Computed values

crystal	space group	case	functional	energy of formation [eV/atom]
triclinic NiPtPd<sub>2</sub>Si<sub>4</sub>	P-1	2 + 2 superlattice	GGA-PBEsol	-0.6